Cu3SbTe2S2 in P1, No. 1 by LDA (remark: doubtful: it includes the strain energy of another functional's geometry) → energy of mixing from Cu3SbS4 and Cu3SbTe4 in the I-42m structure 11.32 meV/atom
Cu3SbTeS3 in Cm, No. 8 by GAM (remark: doubtful: it includes the strain energy of another functional's geometry) → energy of mixing from Cu3SbS4 and Cu3SbTe4 in the I-42m structure 39.82 meV/atom
Cu3SbTe3S in Cm, No. 8 by GAM (remark: doubtful: it includes the strain energy of another functional's geometry) → energy of mixing from Cu3SbS4 and Cu3SbTe4 in the I-42m structure 26.32 meV/atom